DFT results

Calculations on OsRe (Pmma) with LAK (remark: doubtful: it includes the strain energy of another functional's geometry) yield a mixing energy relative to Re and Os in the P63/mmc structure of -111.6 meV/atom.